Mg6ZnGa in Amm2, neutral Mg vacancy (site 2 of 4), 32-atom cell / DFT (LDA) / density of states within about 0.4 eV of the Fermi level 0.336 states/eV per atom